Computed values

When the reaction O-H* + O-Zr(OH)3* → (O)2Zr(OH)2* + H2O (condensation; following O-H* + ZrCl4 → O-ZrCl3* + HCl and then O-ZrCl3* + H2O → O-ZrCl2(OH)* + HCl and then O-ZrCl2(OH)* + H2O → O-ZrCl(OH)2* + HCl and then O-ZrCl(OH)2* + H2O → O-Zr(OH)3* + HCl; the grafted Zr is bonded to one O and one OH of the surface) on SiO2 (amorphous, OH coverage 4.1 nm⁻²) (slab area 1.45 nm² per cell) is calculated with transition-state theory on RPBE//r2SCAN+rVV10 (remark: not checked against measurements; may be largely strain; one patch of a glass that a learned potential made), the log₁₀(k/s⁻¹) for barrier crossing at 100 °C is 3.6, the log₁₀(k/s⁻¹) for barrier crossing at 200 °C is 5.5, the log₁₀(k/s⁻¹) for barrier crossing at 300 °C is 6.7 and the log₁₀(k/s⁻¹) for barrier crossing at 400 °C is 7.6.